Calculated properties

When the reaction GeH2* → GeH* + H* (decomposition of an adsorbed fragment; the group's H moves to a surface Si atom that is bonded to its site) bridging neighbouring atoms of two dimers in one row (Si and Si) on otherwise adsorbate-free Si(001)-(2×1) (2.36 nm² supercell) is calculated with rev-vdW-DF2//r²SCAN+rVV10 (remark: r2SCAN+rVV10 missed its lab check on barriers; a state with two lone dangling bonds may have a lower, spin-polarized form), the activation barrier is 0.51 eV and the reverse barrier is 0.81 eV.
We ran rev-vdW-DF2//r²SCAN+rVV10 on the etch step (*O)3Si(OH) + HF(g) → (*O)2SiF(OH) + *OH (HF breaking the Si-O back bond, with a neighbouring group of the surface as the proton's relay) on a-SiO2, surface OH number density = 4.1 per nm² (one Si at the site coordinated before the step to O at 1.60, 1.63, 1.64 and 1.64 Å, 1.45 nm² simulation cell) (remark: r2SCAN+rVV10 missed its lab check on barriers; a higher saddle may lie on the way; a lower path may exist; one patch of a glass that a learned potential made; one site of one small amorphous model; the saddle covers only a later part of the step; the surface is metastable, as it has a lower form) and found that its activation barrier (from the adsorbed state) is 2.26 eV and its transition-state energy (relative to the separated reactants) is 1.71 eV.